Computed values

Compound; Space group; System; Theory; Result
Ga₂₃Ge₂As₁₂P₁₁; P3m1; nonmagnetic calculation; HSE06; formation energy -0.42 eV per atom
CaLa₂Gd₂MgSi₂O₁₂; I4₁/acd; -; r2SCAN; "density 5.47 g/cm³; energy above competing phases 96 meV/atom; cohesive energy 6.58 eV/atom"
BiNb3O10; P-1; -; r2SCAN; bulk modulus 113 GPa
NiRu2Al3; Pmma; -; r2SCAN; "density 7.39 g/cm³; energy above competing phases 12 meV/atom; cohesive energy 5.44 eV/atom; states at Fermi level 0.26 per eV per atom"
Ba₂Ca₃Bi₃; P6₃/mcm; face: (0 0 1); r2SCAN+rVV10, with faces that a learned potential relaxed and DFT didn't; formation energy of a 5 nm particle, from slabs that a learned potential relaxed and DFT didn't -0.866 eV per atom
PtAuSe₄; P2/m; -; r2SCAN+D4; "density 9.04 g/cm³; energy above competing phases 38 meV/atom; states at Fermi level 0.43 per eV per atom"
CoOsGe₂; P2₁; -; r2SCAN; bulk modulus 185 GPa
CsLa₂AgSe₄; R3m; -; HSE06; theoretical band gap 2.44 eV
ordered Mg₀.₅Zn₀.₅BeTe₂; Pc; -; r2SCAN+rVV10; bulk modulus 52 GPa
CsZnScSe₃; Cmcm; -; HSE06; theoretical band gap 2.68 eV
NiPdTe₂Se₂; Pm; -; r2SCAN+rVV10; "exfoliation energy 39.7 meV/Å²; exfoliation energy without the dispersion term 18.7 meV/Å²"
Y₂RhIrW₂O₁₂; Pc; -; r2SCAN; magnetic moment 0.00 μB per atom